First-principles data

crystal & space group & system & method & calculated band gap E$_{g}$ [eV] \\
\hline
MgGa2GeN4 & I-4 & +0.75% biaxial strain in the (001) plane & HSE06@PBE & 3.21 \\
OPb & - & 2D slab, under an in-plane biaxial strain of +1% & PW91 & 2.73 \\
NbWO5 & Amm2 & - & LAK & 0.00 \\
Ge$_{4}$Mo$_{2}$Si$_{4}$TaW & Imm2 & P = 20 GPa & PBE & 0.00 \\